{"formula": "bilayer of GaSe-type GaInS2 (S-Ga-In-S from the bottom) on PtSe2 sliding from AbC AbbA to AbC BccB stacking", "case": "sites lettered from the bottom, anions in capitals, strained to a common lattice", "xc": "r2SCAN+rVV10", "remark": "not checked against measurements; the shear stress is rough", "peak interlayer shear stress (out of AbC AbbA stacking) [MPa]": 378}